Computed values

* clean (0001) facet of Ru, reaction benzotriazole → C6H4N3* + H* (by C-H scission), 1.01 nm² cell: r2SCAN+rVV10 (remark: not checked against measurements) E(adsorbed products) − E(separated reactants) -2.91 eV
* MoO2Br(ads) → MoO2(ads) + Br(ads) on the Mo(321) surface: RPBE//rev-vdW-DF2 (remark: this method puts whole depositions too far uphill) reaction energy with each species adsorbed separately -1.03 eV